DFT results

compound & symmetry & system & method & remark & result \\
\hline
Cu & Fm-3m & cleavage through a sheet of interstitial H in the (111) plane, 36.17 H per nm² or 2 per primitive cell of the plane, neutral cell, cut between atomic planes 2.06 Å apart & RPBE on rescaled r²SCAN geometries & not checked against measurements; the guests by themselves already part the crystal & relaxed work of separation (both faces together) -0.156 J/m² \\
aluminium & Fm-3m, #225 & cleavage on the (211) plane, cut across the 0.81 Å interlayer gap & RPBE on rescaled r²SCAN geometries & not checked against measurements & relaxed work of separation (both faces together, in the 1×1 cell) 1.748 J/m²; rigid work of separation (both faces together, unrelaxed) 1.79 J/m²; peak traction (in rigid separation, estimated at r2SCAN's peak opening) 11.1 GPa \\